{"formula": "AgCdInS3", "sg": "Cm", "xc": "r2SCAN+rVV10 shifted to the HSE06 gap", "long-wavelength refractive index": 2.44, "ion-clamped dielectric constant": 5.96, "index of refraction n for 589 nm light": 2.59, "optical birefringence (λ → ∞)": 0.029, "589 nm birefringence": 0.245, "energy at which direct absorption first reaches 1 per micrometre [eV]": 1.35}
{"formula": "orthorhombic KLiPu2O4", "sg": "Cmcm", "xc": "r2SCAN shifted to the HSE06 gap", "long-wavelength refractive index": 2.13, "ion-clamped dielectric constant": 4.52, "index of refraction n for 589 nm light": 2.43, "optical birefringence (λ → ∞)": 0.282, "589 nm birefringence": 0.743, "energy at which direct absorption first reaches 1 per micrometre [eV]": 2.27}
{"formula": "tetragonal Ra2CuPoO6", "sg": "I4/mmm", "xc": "r2SCAN shifted to the HSE06 gap", "long-wavelength refractive index": 3.06, "ion-clamped dielectric constant": 9.38, "index of refraction n for 589 nm light": 2.55, "optical birefringence (λ → ∞)": 0.094, "589 nm birefringence": 0.584, "energy at which direct absorption first reaches 1 per micrometre [eV]": 0.87}
{"formula": "Sr2ScWO6", "sg": "P21/c", "xc": "r2SCAN+U shifted to the HSE06 gap", "long-wavelength refractive index": 2.27, "ion-clamped dielectric constant": 5.16, "index of refraction n for 589 nm light": 2.29, "optical birefringence (λ → ∞)": 0.113, "589 nm birefringence": 0.897, "energy at which direct absorption first reaches 1 per micrometre [eV]": 1.51}
{"formula": "12R-PbI2", "sg": "R-3m", "xc": "r2SCAN shifted to the HSE06 gap + SOC", "long-wavelength refractive index": 2.57, "ion-clamped dielectric constant": 6.59, "index of refraction n for 589 nm light": 2.98, "optical birefringence (λ → ∞)": 0.088, "589 nm birefringence": 0.266, "energy at which direct absorption first reaches 1 per micrometre [eV]": 2.12, "experiment": "PbI2 (2H, P-3m1): electronic permittivity 6.1 (in the basal plane); PbI2 (P-3m1): refractive index 2.7"}
{"formula": "tetragonal RbKSnCl4", "sg": "I4mm", "xc": "r2SCAN+rVV10 shifted to the HSE06 gap", "long-wavelength refractive index": 1.92, "ion-clamped dielectric constant": 3.70, "index of refraction n for 589 nm light": 2.45, "optical birefringence (λ → ∞)": 0.220, "589 nm birefringence": 0.885, "energy at which direct absorption first reaches 1 per micrometre [eV]": 2.02}
{"formula": "monoclinic LuMnF7", "sg": "P21/m", "xc": "r2SCAN+U shifted to the HSE06 gap", "long-wavelength refractive index": 1.62, "ion-clamped dielectric constant": 2.62, "index of refraction n for 589 nm light": 1.64, "optical birefringence (λ → ∞)": 0.038, "589 nm birefringence": 0.041, "V-number": 35}
{"formula": "Ge3AsP2", "sg": "C2/m", "xc": "r2SCAN+rVV10 shifted to the HSE06 gap", "long-wavelength refractive index": 3.41, "ion-clamped dielectric constant": 11.6, "index of refraction n for 589 nm light": 3.94, "optical birefringence (λ → ∞)": 0.030, "589 nm birefringence": 0.374, "energy at which direct absorption first reaches 1 per micrometre [eV]": 1.58}
{"formula": "langbeinite-type K2Ca2(SO4)3", "sg": "P213", "xc": "r2SCAN shifted to the HSE06 gap", "long-wavelength refractive index": 1.54, "ion-clamped dielectric constant": 2.37, "index of refraction n for 589 nm light": 1.55, "V-number": 80, "energy at which direct absorption first reaches 1 per micrometre [eV]": 8.31, "calculated excess of the optical onset over the energy gap [eV]": 1.05, "experiment": "K2Ca2(SO4)3 (phase not stated): refractive index 1.527 (at 589 nm, only one index listed)"}
{"formula": "monoclinic Ca3V2O7", "sg": "Cm", "xc": "r2SCAN+U shifted to the HSE06 gap", "long-wavelength refractive index": 2.28, "ion-clamped dielectric constant": 5.18, "index of refraction n for 589 nm light": 2.57, "optical birefringence (λ → ∞)": 0.180, "589 nm birefringence": 0.554, "energy at which direct absorption first reaches 1 per micrometre [eV]": 2.25}
{"formula": "trigonal Rb3KCu2F9", "sg": "P-3m1", "xc": "r2SCAN shifted to the HSE06 gap", "long-wavelength refractive index": 2.29, "ion-clamped dielectric constant": 5.24, "optical birefringence (λ → ∞)": 1.481, "589 nm birefringence": 1.678, "energy at which direct absorption first reaches 1 per micrometre [eV]": 1.00, "calculated excess of the optical onset over the energy gap [eV]": 0.03}
{"formula": "tetragonal SeO2", "sg": "P41212", "xc": "r2SCAN shifted to the HSE06 gap", "long-wavelength refractive index": 2.13, "ion-clamped dielectric constant": 4.52, "index of refraction n for 589 nm light": 2.21, "optical birefringence (λ → ∞)": 0.132, "589 nm birefringence": 0.137, "V-number": 17, "experiment": "SeO2 (P42/mbc): refractive index 1.76 (at 589 nm), size of the birefringence 0.03 (at 589 nm)"}
{"formula": "BaSn2S3", "sg": "P21/m", "xc": "r2SCAN+rVV10 shifted to the HSE06 gap", "long-wavelength refractive index": 2.85, "ion-clamped dielectric constant": 8.13, "index of refraction n for 589 nm light": 3.32, "optical birefringence (λ → ∞)": 0.106, "589 nm birefringence": 0.176, "energy at which direct absorption first reaches 1 per micrometre [eV]": 2.19}
{"formula": "trigonal PbPtNpO6", "sg": "P-31c", "xc": "r2SCAN shifted to the HSE06 gap", "long-wavelength refractive index": 2.44, "ion-clamped dielectric constant": 5.93, "index of refraction n for 589 nm light": 2.61, "optical birefringence (λ → ∞)": 0.162, "589 nm birefringence": 0.197, "V-number": 9.1}
{"formula": "triclinic Ti2ON2", "sg": "P1", "xc": "r2SCAN shifted to the HSE06 gap", "long-wavelength refractive index": 2.99, "ion-clamped dielectric constant": 8.92, "index of refraction n for 589 nm light": 3.30, "optical birefringence (λ → ∞)": 0.026, "589 nm birefringence": 0.035, "energy at which direct absorption first reaches 1 per micrometre [eV]": 2.65}
{"formula": "NiV2O6", "sg": "P42/mnm", "xc": "r2SCAN+U shifted to the HSE06 gap", "long-wavelength refractive index": 3.15, "ion-clamped dielectric constant": 9.94, "index of refraction n for 589 nm light": 3.96, "optical birefringence (λ → ∞)": 0.036, "589 nm birefringence": 0.139, "energy at which direct absorption first reaches 1 per micrometre [eV]": 1.63}
{"formula": "monoclinic Rb2K3TlBr6", "sg": "C2/m", "xc": "r2SCAN shifted to the HSE06 gap + SOC", "long-wavelength refractive index": 1.71, "ion-clamped dielectric constant": 2.92, "index of refraction n for 589 nm light": 1.75, "optical birefringence (λ → ∞)": 0.007, "589 nm birefringence": 0.008, "V-number": 25}
{"formula": "rhombohedral Cs2Pb(SeO3)2", "sg": "R-3m", "xc": "r2SCAN shifted to the HSE06 gap + SOC", "long-wavelength refractive index": 1.86, "ion-clamped dielectric constant": 3.46, "index of refraction n for 589 nm light": 1.91, "optical birefringence (λ → ∞)": 0.116, "589 nm birefringence": 0.127, "V-number": 27}
{"formula": "orthorhombic RaPaO3", "sg": "Pnma", "xc": "r2SCAN shifted to the HSE06 gap", "long-wavelength refractive index": 2.05, "ion-clamped dielectric constant": 4.21, "index of refraction n for 589 nm light": 2.19, "optical birefringence (λ → ∞)": 0.010, "589 nm birefringence": 0.016, "energy at which direct absorption first reaches 1 per micrometre [eV]": 2.22}
{"formula": "triclinic GeAsP", "sg": "P1", "xc": "r2SCAN+rVV10 shifted to the HSE06 gap", "long-wavelength refractive index": 3.39, "ion-clamped dielectric constant": 11.5, "index of refraction n for 589 nm light": 4.22, "optical birefringence (λ → ∞)": 0.296, "589 nm birefringence": 0.572, "energy at which direct absorption first reaches 1 per micrometre [eV]": 1.72}
{"formula": "NaCm(SeO4)2", "sg": "P-1", "xc": "r2SCAN shifted to the HSE06 gap", "long-wavelength refractive index": 1.76, "ion-clamped dielectric constant": 3.09, "index of refraction n for 589 nm light": 1.78, "optical birefringence (λ → ∞)": 0.052, "589 nm birefringence": 0.054, "V-number": 53}
{"formula": "rhombohedral NaHfAsSe", "sg": "R3m", "xc": "r2SCAN shifted to the HSE06 gap", "long-wavelength refractive index": 3.17, "ion-clamped dielectric constant": 10.1, "index of refraction n for 589 nm light": 4.73, "optical birefringence (λ → ∞)": 0.583, "589 nm birefringence": 1.725, "energy at which direct absorption first reaches 1 per micrometre [eV]": 1.96}
{"formula": "Mg2GaO2(BO3)", "sg": "Pbam", "xc": "r2SCAN shifted to the HSE06 gap", "long-wavelength refractive index": 1.73, "ion-clamped dielectric constant": 2.98, "index of refraction n for 589 nm light": 1.74, "optical birefringence (λ → ∞)": 0.013, "589 nm birefringence": 0.013, "V-number": 65}
{"formula": "Sr2UVS6", "sg": "P-1", "xc": "r2SCAN shifted to the HSE06 gap", "long-wavelength refractive index": 2.70, "ion-clamped dielectric constant": 7.30, "index of refraction n for 589 nm light": 3.38, "optical birefringence (λ → ∞)": 0.111, "589 nm birefringence": 0.564, "energy at which direct absorption first reaches 1 per micrometre [eV]": 1.85}